Crystal, Symmetry, Case, Method, Remark, Result, expt.
Ni9GaGe2, I4/mmm, I4/mmm order with 67% unlike pairs, PBEsol, -, electronic density of states near the Fermi level (within about 0.4 eV) 0.907 states/eV per atom; spin polarisation in the vicinity of the Fermi level -4.12 %; maximum local spin moment 0.043 μB; energy per atom referenced to the P4/mmm atomic arrangement -0.213 meV/atom, -
Ru3Ni3Ge2Si2, Cm, -1% biaxial strain in the (010) plane, HSE06, -, calculated E_g 0.00 eV, -
Lu3S4, C2/m, -, PBEsol+SOC, -, electronic density of states near the Fermi level (within about 0.2 eV) 0.239 states/eV per atom, -
C2HCl5, Pnma, at 1.5 GPa, optB88-vdW, -, conduction-band effective mass 2.22 m_0, -
tetragonal CoNi2Ga, "P4/mmm, no. 123", -, LDA, -, c12 213.3 GPa; c13 190.8 GPa; c33 307.3 GPa; c44 133.1 GPa; maximum local spin moment 1.062 μB; magnetocrystalline anisotropy energy (positive for an easy axis) 0.060 meV/atom, -
CaWSe4, I41/a, -, GW (G0W0 from r2SCAN), -, absorption edge at α = 10 μm⁻¹ 2.166 eV; reflectance (589 nm) 32.30 %; RI at 589 nm 3.592; k at 589 nm 0.370; RI at 193 nm 1.746; k at 193 nm 1.762, -
rhombohedral Sc2InS, "R-3m, no. 166", -, r²SCAN, -, cell length a 3.572 angstrom; c lattice constant 22.68 angstrom; mass per unit volume 4.708 g/cm3; average nearest-neighbour interatomic distance 2.679 angstrom, -
monoclinic Mg2SnCdTe4, "C2/m, no. 12", -, PET-MAD-S 1.6 (machine-learned potential), -, isotropic shear modulus μ (Hill approximation) 26.17 GPa; Hill-averaged Young's modulus 65.90 GPa; Poisson's ratio ν_H in the Hill approximation 0.259; longitudinal acoustic velocity (polycrystalline average) 3.732 km/s; aggregate shear-wave velocity V_S 2.128 km/s; θ_D from elastic constants 230.9 K, -
orthorhombic HfBi2Sb, "Cmc2_1, no. 36", -, HSE06, -, calculated E_g 0.00 eV, -
rhombohedral SnNS3, "R-3, no. 148", -3.6% [11-20] uniaxial strain, SOGGA, -, electronic density of states near the Fermi level (within about 0.2 eV) 0.228 states/eV per atom, -
hexagonal niobium monoxide, "P-6m2, no. 187", -, HSE06, doubtful: it includes the strain energy of another functional's geometry, formation energy per atom -1.54 eV/atom, NbO (Pm-3m): formation enthalpy = -2.1183 eV/atom (298 K)
tetragonal TiRu4Al3, "P4/mmm, no. 123", -, BLYP, doubtful: it includes the strain energy of another functional's geometry, formation energy per atom -0.70 eV/atom, -
tetragonal Fe5Pt2PdNi2, "P4/mmm, no. 123", (100) plane strained biaxially by +2.4%, SCAN+rVV10, -, electronic density of states near the Fermi level (within about 0.2 eV) 0.643 states/eV per atom; spin polarisation in the vicinity of the Fermi level -54.89 %; maximum local spin moment 3.175 μB, -
tetragonal Sr2CrTaO6, "P4/mbm, no. 127", -, GW (G0W0 from r2SCAN), not the ground state, absorption edge at α = 10 μm⁻¹ 4.271 eV; reflectance (589 nm) 13.72 %; RI at 589 nm 2.177; k at 589 nm 0.000; RI at 193 nm 2.674; k at 193 nm 0.874, -
hexagonal RhGa2Al6, "P-62m, no. 189", -, HSE06, -, electronic density of states near the Fermi level (within about 0.2 eV) 0.205 states/eV per atom, -
triclinic C10H12N4O5Se, "P1, no. 1", -, HISS, -, calculated E_g 4.52 eV, -
monoclinic BaGd2S3, "C2/m, no. 12", -, PET-OMat-S (machine-learned potential), -, θ_D from elastic constants 280.4 K, -
LaScOSe2, P4/nmm, -, r²SCAN, -, mass per unit volume 5.308 g/cm3; average nearest-neighbour interatomic distance 2.497 angstrom; cell length a 4.000 angstrom; c lattice constant 13.99 angstrom; average distance from the Sc site to its 6 nearest neighbors 2.783 angstrom, -
hexagonal Pt2Co3In3, "P-62m, no. 189", -, PBEsol, -, formation energy per atom 0.01 eV/atom, -
tetragonal AgAuGa2Se4, "I-4, no. 82", +1.5% [100] uniaxial strain, PBEsol, -, calculated E_g 0.00 eV, -
monoclinic W2Mo2CrC5, "Cm, no. 8", -, r²SCAN, -, formation energy per atom -0.12 eV/atom, -
trigonal SnCl2O3S2, "P3_121, no. 152", -, HSE06+D3(BJ), -, calculated E_g 1.58 eV, -
monoclinic VReNbS6, "Cm, no. 8", -, rev-vdW-DF2, -, electronic density of states near the Fermi level (within about 0.2 eV) 0.454 states/eV per atom, -
tetragonal distrontium iridium tetroxide, "P4/mmm, no. 123", -, SevenNet-0 (machine-learned potential), -, θ_D from elastic constants 258.1 K, -
orthorhombic TiPd3Si5, "Imm2, no. 44", -, MACE-MPA-0 (machine-learned potential), -, isotropic shear modulus μ (Hill approximation) 20.67 GPa; Hill-averaged Young's modulus 59.16 GPa; Poisson's ratio ν_H in the Hill approximation 0.431; longitudinal acoustic velocity (polycrystalline average) 5.489 km/s; aggregate shear-wave velocity V_S 1.912 km/s; θ_D from elastic constants 253.9 K, -
triclinic C4I4S3, "P-1, no. 2", -, PBEsol+D3(BJ), -, formation energy per atom 0.04 eV/atom, -
Co3Ni, P-6m2, at 4 GPa, mTASK, -, magnetization M 1.58 Bohr magnetons per atom, -
tetragonal U2Fe2Ga, "P4/mbm, no. 127", -, PBEsol, -, electronic density of states near the Fermi level (within about 0.2 eV) 1.188 states/eV per atom; isotropic shear modulus μ (Hill approximation) 44.82 GPa; Hill-averaged Young's modulus 123.7 GPa; c11 200.7 GPa; c12 165.7 GPa; c13 137.1 GPa, -
hexagonal Hf4C2AsSe, "P-6m2, no. 187", -, LDA, -, electronic density of states near the Fermi level (within about 0.2 eV) 0.332 states/eV per atom, -
W2Fe6SiGe3, I4mm, -, r²SCAN, -, electronic density of states near the Fermi level (within about 0.4 eV) 0.527 states/eV per atom, -
orthorhombic Pt4NiAl2Co3, "Amm2, no. 38", -, r²SCAN, -, magnetization M 0.64 Bohr magnetons per atom, -
tetragonal Mg2CdZnTe4, "I-42m, no. 121", (001) plane strained biaxially by -2%, r²SCAN, -, conduction-band effective mass 0.16 m_0, -